| Compound | Symmetry | Theory | Result |
|---|---|---|---|
| C5H6O4Zn | P2/c | r2SCAN+rVV10 | effective mass of holes in the b direction 4.5 m_0; effective mass of holes at 18° to the ab-plane normal 6.8 m_0; m_h* (18° from a) 14 m_0 |
| In5Sb | P-62m | r2SCAN | DOS at E_F with SOC 0.53 per eV per atom |